{"compound": "Tl2PbTe2", "space_group": "R-3m", "method": "r²SCAN+SOC", "spin splitting of the valence band [meV]": 0.00, "linear-in-k valence-band spin-splitting parameter [eV Å]": 0.00, "conduction-band spin splitting Δc [meV]": 0.00, "conduction band spin splitting parameter αc [eV Å]": 0.00}
{"compound": "LaYB12", "space_group": "P4/mmm", "method": "r2SCAN", "number of electrons in occupied 2p states per B atom": 2.4, "mean energy of the filled boron 2p states measured from the Fermi level [eV]": -6.04}